Simulation summary

[DFT-PBEsol] Ga2B4GeP5 in Cm, middle pair: shortest distance between the two Ge atoms = 4.125 Å
[DFT-PBE] Al13As3Ge2P12 in P1, no. 1, far pair: shortest distance between the two Ge atoms = 6.703 Å
[DFT-PBEsol] B9GeAl2Sb12 in Cm, close pair (remark: doubtful: the cells may differ in a second way, such as a distortion that only some of them made, so their differences needn't come from the stated change): shortest distance between the two Ge atoms = 4.620 Å